Computed values

| Formula | Symmetry | System | Method | Harmonic frequency shift on replacing the defect's hydrogen with deuterium [cm^-1] | ν(H)/ν(D) (harmonic, H → D at the defect) | Harmonic isotopic shift on replacing ¹⁶O with ¹⁸O at a site 0.96 Å from the defect's H [cm^-1] |
|---|---|---|---|---|---|---|
| α-quartz SiO2 | P3221 | interstitial H next to interstitial O, charge -1, C1 symmetry, local vibrational mode: the only one, mainly a stretch of O-H | r2SCAN | -1048.1 | 1.375 | -12.1 |